Calculated properties

AM05 predicts that Cs4Sb2O5 (Cm) has a theoretical widest gap near the Fermi level of 2.913 eV and a theoretical gap between filled and empty levels of 2.913 eV.

HSEsol gives a sheet of MnS2 a theoretical widest gap near the Fermi level of 0.773 eV, a theoretical gap between filled and empty levels of 0.773 eV and a largest spin moment on one atom of 3.346 μB.